Simulation summary

| Formula | Space group | System | Method | Remark | Result | observed |
|---|---|---|---|---|---|---|
| MnMg3N3 | No. 63 | P at the N position (6-fold site), on 1 of 12 sublattice sites | DFT-LDA | doubtful: it includes the strain energy of another functional's geometry | ΔE_sub 3.48 eV | - |
| MnPtSe4 | P2/m | - | SCAN+rVV10 | - | calculated bandgap energy 0.00 eV | - |
| InTe | No. 58 | - | rMS-RPBEl | - | heat of formation -0.26 eV atom⁻¹ | InTe (I4/mcm): formation enthalpy -17.2 kcal/mol (298 K) |
| Zr2Hf2CN3 | No. 156 | Bi at the Zr position (next to 6 N), on 1 of 8 sublattice sites | GGA-PBEsol | - | ΔE_sub 6.93 eV | - |